Simulation summary

Task: estimate the HSE12s result for Pu2SOH2 (P-4m2, No. 115).
Answer: max. atomic spin moment m_s 4.395 μ_B

Task: estimate the SCAN+rVV10 result for MgBeMn4Se6 (P3m1).
Answer: max. atomic spin moment m_s 4.483 μ_B

Q: What does MS2 give for CrFrTe2 (R-3m, No. 166)?
A: The max. atomic spin moment m_s is 3.110 μ_B.

Q: What does LDA+U give for Mn5MgTe6 (P3m1, No. 156)?
A: The max. atomic spin moment m_s is 4.578 μ_B.

Q: What does MS1 give for MnK2CsSe4 (I-42m, No. 121) (spins parallel)?
A: The max. atomic spin moment m_s is 2.051 μ_B.

Q: What does HSE06 give for α-MnMoO4-type chromium(III) vanadate (C2/m, No. 12) (at 4.5 GPa)?
A: The max. atomic spin moment m_s is 2.809 μ_B.
Experiment gives CrVO4 (CrVO4 type, Cmcm) at ambient pressure an ordered moment of 2.1 μB (for Cr, neutron diffraction).

Q: What does HSE06 give for RbCuInF6 (P312)?
A: The max. atomic spin moment m_s is 0.789 μ_B.

Task: estimate the revM06 result for VRaF6 (R-3m, No. 166).
Answer: max. atomic spin moment m_s 0.988 μ_B